Calculated properties

When tetragonal europium fluorochloride (EuClF) in P4/nmm, No. 129 is calculated with r2SCAN meta-GGA, the highest phonon frequency is 365 cm-1, the highest longitudinal phonon frequency at gamma is 365 cm-1, the mean phonon frequency is 171 cm-1, the Debye temperature of the mean phonon frequency is 328 K, the widest phonon gap is 0 cm-1 and the zero point energy is 31.8 meV/atom.

We ran r²SCAN+rVV10 on tetragonal cadmium diarsenide (CdAs2) in I4122, No. 98 and found that its highest phonon frequency is 263 cm-1, its mean phonon frequency is 144 cm-1, its Debye temperature of the mean phonon frequency is 276 K, its widest phonon gap is 9 cm-1, its zero point energy is 26.7 meV/atom and its isochoric specific heat at 298 K is 0.272 J/(g K).

We ran r2SCAN meta-GGA on trigonal silicon carbide (SiC) in P3m1, No. 156 and found that its highest phonon frequency is 979 cm-1, its highest longitudinal phonon frequency at gamma is 979 cm-1, its mean phonon frequency is 602 cm-1, its Debye temperature of the mean phonon frequency is 1155 K, its widest phonon gap is 105 cm-1 and its zero point energy is 112.0 meV/atom. Experimentally, SiC (phase not stated) has a Debye temperature of 1200 K (298 K). Experimentally, SiC (β, F-43m) has a zone-centre LO phonon of 976 cm⁻¹.

We ran r2SCAN meta-GGA on rhombohedral gadolinium oxyfluoride and found that its highest phonon frequency is 557 cm-1, its highest longitudinal phonon frequency at gamma is 545 cm-1, its mean phonon frequency is 276 cm-1, its Debye temperature of the mean phonon frequency is 530 K, its widest phonon gap is 0 cm-1 and its zero point energy is 51.4 meV/atom.